DFT results

r²SCAN predicts that the (100) face of CrSnO4 (chromium tin oxide) (I-4m2) (film 7.6 angstroms in thickness) has a surface energy σ of 0.9 J m-2.
r²SCAN predicts that K3RbCu2Au2Cl4Br8 (P-4m2) (remark: doubtful: the cell and its end members may not have kept one structure) has a mixing enthalpy with respect to I4/mmm Rb2CuAuCl2Br4 and I4/mmm K2CuAuCl2Br4 of 0.027 meV atom⁻¹.
SevenNet-0 (machine-learned potential) predicts that a Hf-on-Nb substitution in Ti3NbGe8 (titanium niobium germanide) (C222) (substitution level 1/4) has an energy of substitution of -0.2 eV.
r²SCAN predicts that intermetallic PtPd4Ni4 (I4/mmm) has a density of states within about 0.2 eV of the Fermi energy of 1.150 states/eV per atom, an electron spin polarization in an energy window around EF of -76.71 % and a largest local magnetic moment (spin contribution) of 0.942 μ_B.
r²SCAN predicts that Ta2W4CN5 (P3m1) has a density of states within about 0.4 eV of the Fermi energy of 0.323 states/eV per atom.
r²SCAN gives the (110) face of half-Heusler ZrPdGe (film 8.6 angstroms in thickness) (remark: doubtful: the gap is so narrow that the bands may be crossed or inverted) a theoretical direct gap Eg,dir of 0.194 eV.
r²SCAN predicts that the (001) surface of SrPdIn (Pnma) (16.9 Å film) has a WF of 2.6 eV.
r²SCAN predicts that a Cl-on-C substitution in AlNbCN (P3m1) (substitution level 1/9) has an energy of substitution of -0.4 eV.
PBEsol+D3(BJ) predicts that ordered InTe0.5Se0.5 (Cm) has a theoretical widest band gap in the vicinity of the Fermi level of 0.538 eV and a theoretical occupied-unoccupied gap of 0.538 eV.
BEEF-vdW predicts that the (010) surface of LaCo2Ga5 (Immm) (13.7 Å film) (remark: doubtful: it includes the strain energy of another functional's geometry) has a surface energy σ of 1.2 J m-2.
r²SCAN predicts that the (001) face of BaAuGe2 (barium gold germanide) (Cmcm) (film 11.2 angstroms in thickness) has a surface energy σ of 0.7 J m-2.
r²SCAN+rVV10 predicts that the (110) face of intermetallic TiRhCoZn (F-43m) (film 8.3 angstroms in thickness) has a surface energy σ of 2.6 J m-2.
r²SCAN predicts that a Ru-on-Ta substitution (7-fold site) in Ta3B4 (tantalum boride) (Immm) (substitution level 1/15) has a lattice parameter a of 3.117 Å, a unit cell dimension b of 3.270 Å, a c lattice constant of 14.06 Å, an average nearest-neighbor distance at the 7-coordinate dopant site of 2.372 Å and a volume change per atom of -0.671 %.
LDA gives a P-on-S substitution in Al2SSe2 (I41md) (substitution level 1/6) a total magnetization of the cell of 1 μ_B and a largest local magnetic moment (spin contribution) of 0.320 μ_B.
r²SCAN predicts that MnTe2S6 (C2/m) (remark: doubtful: it includes the strain energy of another functional's geometry) has a formation energy from the elements of -0.2 eV per atom.
HSE06+D3(BJ) gives 1T-TiTe2 a density of states within about 0.4 eV of the Fermi energy of 0.300 states/eV per atom.